Calculated properties

- ordered In<sub>0.5</sub>Ga<sub>0.5</sub>O in R32, No. 155, (10-11) face: r²SCAN+rVV10 surface energy 0.71 J m⁻²
- Ni<sub>4</sub>GeAs in Pnma, No. 62: DFT-r2SCAN r²SCAN adsorption energy of H -0.45 eV, r²SCAN adsorption energy of N 0.35 eV, difference in adsorption energies (H minus N) at the r²SCAN level -0.80 eV
- HfNi<sub>4</sub>P<sub>2</sub> in P4<sub>2</sub>/mnm, No. 136: RPBE (remark: +0.20 eV on another face) RPBE E<sub>ad</sub>(CH<sub>3</sub>) 0.55 eV
- RbHgAs in P63/mmc, (11-24) surface: r²SCAN+rVV10 surface energy 0.41 J m⁻²
- NaTiO(AsO<sub>4</sub>) in P2<sub>1</sub>/c, No. 14, (100) face: r²SCAN+rVV10 valence band maximum below the vacuum level 7.71 eV
- LaGdC<sub>4</sub> in Cmmm, No. 65: DFT-r2SCAN maximum on-site magnetic moment 6.96 Bohr magnetons, spontaneous magnetization 0.00 T, unsigned degree of spin polarisation at E<sub>F</sub> 0.00 %, ferromagnetic stabilization energy relative to the lowest competing magnetic order -15 meV per magnetic atom
- InGaTe<sub>3</sub> in Cc, No. 9: r²SCAN with spin-orbit coupling r2SCAN+SOC band gap 0.83 eV
- NaCu7P8N16 in I-4, (112) surface: DFT-r2SCAN (remark: may be polar) surface energy 1.56 J m⁻²
- MgPt15Si8 in I-4m2: DFT-r2SCAN formation enthalpy -0.72 eV/atom
- CoPd<sub>3</sub>Si<sub>8</sub> in Pm-3m, No. 221, (100) face, spin-unpolarized: DFT-r2SCAN E<sub>vac</sub> − E<sub>F</sub> 4.55 eV
- InSbSe in Pnma, No. 62, (001) face: r²SCAN+rVV10 surface energy 0.17 J m⁻²
- LaRhSb in Pnma, No. 62: DFT-r2SCAN theoretical bandgap 0.00 eV; vs measured: band gap 0 eV (a metal, no gap)
- LiMg<sub>6</sub>GaO<sub>8</sub> in Fm-3m, No. 225: DFT-r2SCAN ρ 3.96 g/cc, energy relative to competing phases 4 meV per atom, atomization energy per atom 5.12 eV/atom
- cubic Laves phase HfFe<sub>2</sub>, (311) face: DFT-r2SCAN r²SCAN adsorption energy of O -3.26 eV, r²SCAN adsorption energy of N -2.74 eV, difference in adsorption energies (N minus O) at the r²SCAN level 0.514 eV
- NbAg8Ge7Si8P24 in Cm: DFT-r2SCAN maximum on-site magnetic moment 0.74 Bohr magnetons, spontaneous magnetization 0.00 T, unsigned degree of spin polarisation at E<sub>F</sub> 0.00 %, ferromagnetic stabilization energy relative to the lowest competing magnetic order -6 meV per magnetic atom
- CoGe2 in Cmce, dilute W solute: DFT-r2SCAN W solution energy E<sub>sol</sub> 0.20 eV, enthalpy of dissolution per W atom at saturation 0.20 eV, relaxation volume of the W solute 1.0 Å3
- ramsdellite-type TiO<sub>2</sub>, (001) face: DFT-r2SCAN surface energy 0.59 J m⁻²; vs measured: TiO2 (rutile, P42/mnm): mean surface energy 2.2 J/m² (surface enthalpy)
- Sc3InNb4(PO4)8(SO4)4 in P1: r²SCANh theoretical min. direct gap 3.96 eV, theoretical band gap with SOC 3.95 eV, ρ 2.97 g/cc, energy relative to competing phases 33 meV per atom
- PbTb5Te4 in I4/m, (001) surface: r²SCAN+rVV10 E<sub>vac</sub> − E<sub>F</sub> 3.24 eV
- CrPd<sub>8</sub> in I4/mmm, No. 139, (110) face: DFT-r2SCAN surface energy 1.64 J m⁻²
- tetragonal SrBi<sub>2</sub>Ta<sub>2</sub>O<sub>9</sub>, (103) face: DFT-r2SCAN surface energy 1.11 J m⁻²
- AgPS in Pnma, No. 62: DFT-HSE06 theoretical bandgap 0.89 eV
- Ta2VC2 in R-3m: DFT-PBEsol ρ 12.42 g/cc, energy relative to competing phases 69 meV per atom, density of states at the Fermi level 0.34 per eV per atom
- Sc<sub>2</sub>TaN<sub>3</sub> in Pnma, No. 62: r²SCAN+rVV10 formation enthalpy -1.97 eV/atom
- Ge2SiO6 in C2/c: DFT-r2SCAN K<sub>0</sub> 31 GPa
- MgAl<sub>2</sub>GeN<sub>4</sub> in I-42m, No. 121: DFT-HSE06 bulk modulus calculated with the HSE06 hybrid functional 191 GPa, shear modulus calculated with the HSE06 hybrid functional 109 GPa, HSE06 Young's modulus 275 GPa
- Ti<sub>4</sub>GaC<sub>2</sub> in Cmcm, No. 63, (130) face: DFT-r2SCAN (remark: on (130), with the saddle 0.64 eV below the gas) energy barrier for dissociating gaseous NH<sub>3</sub> on the surface (r²SCAN) 0.00 eV
- Lu6MnIn5O18 in Cm: r²SCANh theoretical bandgap 2.74 eV
- Al<sub>16</sub>Sb<sub>15</sub>AsO<sub>48</sub> in R3, No. 146: DFT-HSE06 theoretical bandgap 3.89 eV
- Ga36AsN35 in P3m1: r²SCANh volume 11.5 A^3/atom
- B-Ta<sub>2</sub>O<sub>5</sub>: DFT-r2SCAN theoretical bandgap 3.67 eV; vs measured: Ta2O5 (phase not stated): band gap 4.0 eV (n-type)
- Sc4AgAlSi4 in P4/m: DFT-r2SCAN formation enthalpy -0.71 eV/atom